Calculated properties

Task: estimate the LAK on r2SCAN geometries result for SnO2 (P42/mnm) with S on 2.08% of the O sites (1.1×10²¹ cm⁻³) (periodic array of neutral dopants, at the undoped r2SCAN lattice, site symmetry m, no spin-orbit coupling) (remark: not checked against measurements; another form is close in energy, and other methods may prefer it; the valence band edge is ill-defined).
Answer: computed mean energy of the in-gap dopant band (VBM = 0) 0.27 eV, computed lower edge of the impurity band (IB) in the bandgap relative to EV 0.24 eV, computed high-energy edge of the impurity band in the forbidden gap, measured from the top of the valence band 0.31 eV, electron filling of the in-gap dopant band 100 %, dopant (S) contribution to the in-gap defect band 44 % and fraction of the in-gap impurity band localized on the nearest neighbors of S 3 %

Q: What does TASK on r2SCAN geometries give for N-doped Ge (Fd-3m, 8.1×10²⁰ cm⁻³, 1.85 at.% substitutional N) (periodically repeated neutral dopants, lattice constants fixed at the undoped r2SCAN values, no SOC, L-point conduction band edge) (remark: not checked against measurements)?
A: The computed mean energy of the in-gap dopant band (VBM = 0) is 0.29 eV, the computed lower edge of the impurity band (IB) in the bandgap relative to EV is -0.23 eV, the computed high-energy edge of the impurity band in the forbidden gap, measured from the top of the valence band is 0.81 eV, the electron filling of the in-gap dopant band is 50 %, the dopant (N) contribution to the in-gap defect band is 13 % and the fraction of the in-gap impurity band localized on the nearest neighbors of N is 30 %.

Task: estimate the TASK on r2SCAN geometries result for P63mc ZnO containing 1.2×10²¹ cm⁻³ of Sb_Zn substitutional defects (2.78% of Zn sites) (regular array of uncharged dopant atoms, r2SCAN-optimized cell of the undoped host, site point group 3m, spin-orbit effects omitted) (remark: not checked against measurements; another form is close in energy, and other methods may prefer it).
Answer: computed mean energy of the in-gap dopant band (VBM = 0) 0.33 eV, computed lower edge of the impurity band (IB) in the bandgap relative to EV 0.20 eV, computed high-energy edge of the impurity band in the forbidden gap, measured from the top of the valence band 0.39 eV, electron filling of the in-gap dopant band 100 %, dopant (Sb) contribution to the in-gap defect band 19 % and fraction of the in-gap impurity band localized on the nearest neighbors of Sb 51 %

Q: What does r2SCAN meta-GGA give for the 4H polytype of SiC (P6₃mc) in which antimony occupies 1.56% of the carbon sites (7.6×10²⁰ dopants per cm³) (neutral impurity under periodic boundary conditions, hexagonal-layer site surrounded by 4 Si, site-symmetry group 3m, cell held at the undoped r2SCAN lattice, without spin-orbit coupling) (remark: not checked against measurements; another form is close in energy, and other methods may prefer it; the valence band edge is ill-defined)?
A: The computed mean energy of the in-gap dopant band (VBM = 0) is 0.19 eV, the computed lower edge of the impurity band (IB) in the bandgap relative to EV is 0.09 eV, the computed high-energy edge of the impurity band in the forbidden gap, measured from the top of the valence band is 0.33 eV, the electron filling of the in-gap dopant band is 100 %, the dopant (Sb) contribution to the in-gap defect band is 26 % and the fraction of the in-gap impurity band localized on the nearest neighbors of Sb is 10 %.

Task: estimate the TASK on r2SCAN geometries result for P63mc ZnO containing 2.6×10²¹ cm⁻³ of Sn_Zn substitutional defects (6.25% of Zn sites) (neutral dopants on a regular lattice, r2SCAN cell of the dopant-free crystal, SOC off) (remark: not checked against measurements).
Answer: computed mean energy of the in-gap dopant band (VBM = 0) 1.30 eV, computed lower edge of the impurity band (IB) in the bandgap relative to EV 0.61 eV, computed high-energy edge of the impurity band in the forbidden gap, measured from the top of the valence band 1.53 eV, electron filling of the in-gap dopant band 100 %, dopant (Sn) contribution to the in-gap defect band 26 % and fraction of the in-gap impurity band localized on the nearest neighbors of Sn 53 %

Task: estimate the r2SCAN meta-GGA result for the 4H polytype of SiC (P6₃mc) in which germanium occupies 1.56% of the carbon sites (7.6×10²⁰ dopants per cm³) (periodically repeated neutral dopants, k site coordinated by 4 Si, r2SCAN lattice constants of the pristine host, site symmetry 3m, no SOC) (remark: not checked against measurements; another form is close in energy, and other methods may prefer it; the valence band edge is ill-defined).
Answer: computed mean energy of the in-gap dopant band (VBM = 0) 0.23 eV, computed lower edge of the impurity band (IB) in the bandgap relative to EV -0.03 eV, computed high-energy edge of the impurity band in the forbidden gap, measured from the top of the valence band 0.42 eV, electron filling of the in-gap dopant band 100 %, dopant (Ge) contribution to the in-gap defect band 23 % and fraction of the in-gap impurity band localized on the nearest neighbors of Ge 16 %

Task: estimate the TASK on r2SCAN geometries result for P63mc GaN containing 2.7×10²¹ cm⁻³ of Te_N substitutional defects (6.25% of N sites) (neutral dopants on a regular lattice, r2SCAN cell of the dopant-free crystal, SOC off) (remark: not checked against measurements; its carriers are neither clearly free nor bound; the valence band edge is ill-defined).
Answer: computed mean energy of the in-gap dopant band (VBM = 0) 0.62 eV, computed lower edge of the impurity band (IB) in the bandgap relative to EV -0.19 eV, computed high-energy edge of the impurity band in the forbidden gap, measured from the top of the valence band 1.18 eV, electron filling of the in-gap dopant band 100 %, dopant (Te) contribution to the in-gap defect band 39 % and fraction of the in-gap impurity band localized on the nearest neighbors of Te 15 %

Q: What does r2SCAN meta-GGA give for the 4H polytype of SiC (P6₃mc) in which tin occupies 0.781% of the carbon sites (3.8×10²⁰ dopants per cm³) (neutral impurity under periodic boundary conditions, hexagonal-layer site surrounded by 4 Si, site-symmetry group 3m, cell held at the undoped r2SCAN lattice, without spin-orbit coupling) (remark: not checked against measurements; another form is close in energy, and other methods may prefer it)?
A: The computed mean energy of the in-gap dopant band (VBM = 0) is 0.71 eV, the computed lower edge of the impurity band (IB) in the bandgap relative to EV is 0.51 eV, the computed high-energy edge of the impurity band in the forbidden gap, measured from the top of the valence band is 1.03 eV, the electron filling of the in-gap dopant band is 100 %, the dopant (Sn) contribution to the in-gap defect band is 32 % and the fraction of the in-gap impurity band localized on the nearest neighbors of Sn is 20 %.

Task: estimate the HSE06 on r2SCAN geometries result for β-Ga2O3 (C2/m) with Sb on 4.17% of the Ga sites (1.6×10²¹ cm⁻³) (periodic array of neutral dopants, site beside 6 O, at the undoped r2SCAN lattice, site symmetry m, no spin-orbit coupling) (remark: not checked against measurements; another form is close in energy, and other methods may prefer it).
Answer: computed mean energy of the in-gap dopant band (VBM = 0) 2.72 eV, computed lower edge of the impurity band (IB) in the bandgap relative to EV 2.41 eV, computed high-energy edge of the impurity band in the forbidden gap, measured from the top of the valence band 2.80 eV, electron filling of the in-gap dopant band 100 %, dopant (Sb) contribution to the in-gap defect band 36 % and fraction of the in-gap impurity band localized on the nearest neighbors of Sb 52 %

Q: What does TASK on r2SCAN geometries give for SiGe (F-43m) with N on 1.56% of the Si sites (3.7×10²⁰ cm⁻³) (ordered alloy, periodic array of neutral dopants, at the undoped r2SCAN lattice, no spin-orbit coupling) (remark: not checked against measurements)?
A: The computed mean energy of the in-gap dopant band (VBM = 0) is 0.57 eV, the computed lower edge of the impurity band (IB) in the bandgap relative to EV is 0.08 eV, the computed high-energy edge of the impurity band in the forbidden gap, measured from the top of the valence band is 0.74 eV, the electron filling of the in-gap dopant band is 50 %, the dopant (N) contribution to the in-gap defect band is 14 % and the fraction of the in-gap impurity band localized on the nearest neighbors of N is 38 %.